Calculated properties

Sc3Ir2Ga4 [C2/m], (100) surface, 8.5 Å film; PET-MAD-S 1.6 (machine-learned potential); surface energy σ: 1.76 J m⁻²
tetragonal B4P2AsSb [P-4m2], neutral B-on-P antisite defect (B_P), 32-atom supercell, elemental reference states; DFT-PBEsol; formation enthalpy: 2.72 eV
hexagonal RbCaCO3F [P-6m2], (11-20)-oriented surface, slab thickness = 7.7 Å; HSE12; calculated bandgap: 5.71 eV
monoclinic HfZrSn2S8 [C2/m]; DFT-HSE06; calculated largest Eg near the Fermi energy: 1.184 eV; calculated highest occupied to lowest unoccupied eigenvalue gap: 1.184 eV
TiRu6Al5 [Cmmm], (010) surface, 12.7 Å film; DFT-r2SCAN; work function φ: 4.72 eV
merenskyite (palladium ditelluride), P at the Te position (P_Te), site fraction 1/18; r2SCAN+rVV10; mean density of states in a window of roughly ±0.4 eV centred on EF: 0.420 states/eV per atom
orthorhombic Rb2VCl3F [Immm], (100)-oriented surface, slab thickness = 6.3 Å; HISS (remark: not the ground state); magnetic moment per atom: 0.43 μ_B/atom
tetragonal Tl2ZnSiTe4 [I-42m], (100)-oriented surface, slab thickness = 16.7 Å; DFT-r2SCAN; surface energy σ: 0.18 J m⁻²
cubic Ba2GaSn6 [Fm-3m], Si at the Ga position (Si_Ga), site fraction 1/4; PET-MAD-S 1.6 (machine-learned potential); energy of substitution: 1.12 eV
tetragonal BaPd2InAl [P4/nmm], (100)-oriented surface, slab thickness = 6.8 Å; r2SCAN+rVV10; calculated bandgap: 0.00 eV
orthorhombic In4GaP4Sb [Imm2], (100)-oriented surface, slab thickness = 8.4 Å; DFT-HSE06; calculated direct band gap: 1.231 eV
monoclinic PdAgO2 [C2/m]; DFT-HSE06; calculated largest Eg near the Fermi energy: 1.355 eV; calculated highest occupied to lowest unoccupied eigenvalue gap: 1.355 eV
trigonal ScGa4AlN6 [P3m1], neutral Sc-on-Ga antisite defect (Sc_Ga) (site 1 of 4), supercell size: 36 atoms; DD-RSH-CAM; calculated largest Eg near the Fermi energy: 4.164 eV; calculated highest occupied to lowest unoccupied eigenvalue gap: 4.164 eV
tetragonal K2NaScF6 [I4/m], (100)-oriented surface, slab thickness = 8.9 Å; optPBE-vdW; electron affinity: 2.35 eV
tetragonal Ga4Si2TeSe [I-4]; DFT-PBEsol; effective mass of electrons: 0.17 m_e
monoclinic Sr3V2AsO7 [Cm], dopants on mutually distant sites; vdW-DF-cx (remark: doubtful: the moment doesn't fit the electron count, so bands are partly filled on this k-mesh); net magnetic moment of the simulation cell (spin only): 1.503 Bohr magnetons; maximum local spin moment: 0.675 Bohr magnetons